Computed values

r²SCAN+rVV10 run on individual osmium atom adsorbed on TiN(111) with a full oxygen adlayer continuing the nitrogen sublattice (remark: the adatom is metastable, as it's lower once it enters or rearranges the surface; an idealized termination) finished: shortest distance to an O atom at the most stable adsorption site = 1.92 Å, adsorption height at the most stable site, measured from the clean surface's topmost atom = 0.72 Å, Bader charge at the lowest-energy site = 0.14 e, adatom local spin magnetic moment, magnitude, by Hirshfeld analysis at the energetically most favorable site = 0.00 Bohr magnetons